First-principles data

When C-substituted HfO₂ (monoclinic, P21/c) with a C cation fraction of 3.12% (0 GPa, Hf₃₁CO₆₄ quasirandom supercell, single configuration) is calculated with r2SCAN+rVV10, the effective number of nearest neighbors of C is 3.0, the mean bond length of carbon atoms is 1.284 angstrom, the effective number of nearest neighbors of Hf is 6.7, the mean bond length of hafnium atoms is 2.124 angstrom, the effective number of nearest neighbors of O is 3.3 and the mean bond length of oxygen atoms is 2.083 angstrom.